Computed values

[DFT-r2SCAN] Ti₅Si₃ (pentatitanium trisilicide) [P6₃/mcm, No. 193], V_Ti–B complex, lowest-energy Ti site, B with 1 Si and 8 Ti nearest neighbours, one Si shifted onto an Ti site (remark: not checked against measurements; a site further from the vacancy may bind it more): binding energy of interstitial boron to the vacancy excluding ZPE (positive for attraction) = -1.08 eV, E_bind(B_i–vacancy) incl. ZPE (attraction positive) = -1.05 eV
[PBEsol on rescaled r2SCAN geometries] WC (tungsten monocarbide) [P6̄m2, No. 187], V_W–B complex, boron with 2 C in its first coordination shell (remark: not checked against measurements): binding energy of interstitial boron to the vacancy excluding ZPE (positive for attraction) = 1.80 eV, energy released when the vacancy captures an interstitial B atom (positive if exothermic, with r²SCAN zero-point correction) = 1.82 eV